formula  space group  case  method  remark  surface energy referenced to the bulk and molecular H2 [J m-2]
4H-germanium (0001)  P63/mmc, No. 194  slab thickness 13.1 Å, H-passivated  DFT (PBE)  doubtful: it includes the strain energy of another functional's geometry  0.281